Calculations on NbWMo$_{2}$ (110) [F$\bar{4}$3m, #216] (6.7 Å thick film) with MS-PBEl yield a density of states within about 0.2 eV of the Fermi level of 1.068 states/eV per atom. Calculations on ScAg$_{2}$Zn (110) [P4mm, #99] (11.7 Å thick film) with GGA-PBEsol yield a density of states within about 0.2 eV of the Fermi level of 0.602 states/eV per atom. With HSE, we obtain for V$_{3}$Mo (110) [Fm$\bar{3}$m, #225] (8.5 Å thick film) a density of states within about 0.2 eV of the Fermi level of 0.795 states/eV per atom. Calculations on PdNiCu [I4mm] with r²SCAN yield a density of states within about 0.2 eV of the Fermi level of 1.091 states/eV per atom, a mean Fermi velocity of 2.977 10⁵ m/s, a spin polarisation near the Fermi level of -68.12 % and a largest spin moment on one atom of 0.737 μB.